First-principles data

[DFT-r2SCAN] Tl2BiAsSnS6 in P3: ΔEf = -0.41 eV atom⁻¹
[DFT-PBE] PbTi2SnO6 in P4/mmm: ΔEf = -2.26 eV atom⁻¹
[DFT (LDA)] Ba2ScTaO6 in P4/mmm: ΔEf = -3.54 eV atom⁻¹
[DFT-PBEsol] HgCd2S2Se in P3m1: ΔEf = -0.44 eV atom⁻¹
[MACE-MPA-0 (machine-learned potential)] Cd2AsI in R-3m: ΔEf = -0.26 eV atom⁻¹
[DFT (LDA)] Ag3Zn3InSn in Pm (remark: doubtful: it includes the strain energy of another functional's geometry): ΔEf = 0.06 eV atom⁻¹
[DFT-r2SCAN] MnSb in P63/mmc, starting from the P63/mmc structure (remark: doubtful: it includes the strain energy of another functional's geometry): ΔEf = -0.18 eV atom⁻¹; vs measured: formation enthalpy -27.2 kJ/mol (hexagonal, 298 K)
[DFT-r2SCAN] ZrPtNi2Si4 in Pm: ΔEf = -0.52 eV atom⁻¹
[DFT (LDA)] Ni4AgCuSn2 in R-3m (remark: doubtful: it includes the strain energy of another functional's geometry): ΔEf = -0.01 eV atom⁻¹
[DFT-PBE] Zr2Cr3Ru in P63/mmc: ΔEf = -0.17 eV atom⁻¹
[PBE+D4] Ga3P2As in I-4m2: ΔEf = -0.38 eV atom⁻¹
[RPBE] La2BiAlO6 in P-6m2: ΔEf = -2.55 eV atom⁻¹